Calculated properties

Task: estimate the HSE06 result for RhAg2F8(001) surface in C2/m, monoclinic (8.7 Å thick film) (remark: doubtful: it includes the strain energy of another functional's geometry).
Answer: surface formation energy 0.00 J/m2

Task: estimate the PET-OMAD-S (machine-learned potential) result for La3Pd2Si2N3(100) surface in I4/mmm, tetragonal (5.8 Å thick film).
Answer: surface formation energy 1.17 J/m2

Q: What does SevenNet-l3i5 (machine-learned potential) give for BaSr2Cu(11-20) surface in R-3m, rhombohedral (8.7 Å thick film)?
A: The surface formation energy is 0.22 J/m2.

Task: estimate the PBEsol result for ZrW4Mo5(101) surface in P4/mmm, tetragonal (9.3 Å thick film).
Answer: surface formation energy 3.56 J/m2

Task: estimate the PBEsol result for the (11-20) surface of Au5In2Sb2 in P-3m1 (4.1 Å film).
Answer: surface formation energy 0.59 J/m2

Q: What does r²SCAN give for Ag5Cu(010) surface in Amm2, orthorhombic (8.4 Å thick film)?
A: The surface formation energy is 1.06 J/m2.

Task: estimate the vdW-DF2 result for Co3PtCu3(11-20) surface in R3m, rhombohedral (5.1 Å thick film) (remark: doubtful: it includes the strain energy of another functional's geometry).
Answer: surface formation energy 1.21 J/m2

Q: What does MACE-MPA-0 (machine-learned potential) give for ScBi2AlO6(010) surface in P21/c, monoclinic (11.2 Å thick film)?
A: The surface formation energy is 0.70 J/m2.

Q: What does HSEsol give for the (11-20) surface of ScRu2CoGa4 in R-3m (10.6 Å film) (remark: doubtful: it includes the strain energy of another functional's geometry)?
A: The surface formation energy is 1.83 J/m2.

Q: What does r²SCAN give for the (110) surface of WCo2Al in P4/mmm (7.6 Å film)?
A: The surface formation energy is 3.06 J/m2.

Task: estimate the PBEsol result for Ag2AsSe3(010) surface in Imm2, orthorhombic (12.0 Å thick film).
Answer: surface formation energy 0.24 J/m2

Q: What does HSE06 give for Ba2H3I(11-20) surface in P-3m1, trigonal (11.1 Å thick film)?
A: The surface formation energy is 0.36 J/m2.